crystal	space group	method	remark	E_mix (ref. FeIr4 and FeRh4, both I4/m) [meV per atom]	VRH Poisson's ratio	aggregate compressional wave velocity VP [km/s]	speed of sound (shear waves, polycrystal) [km/s]	θD^el [K]
FeIr2Rh2	Cm	PBEsol	not the ground state	-14.44	0.258	5.661	3.235	451.6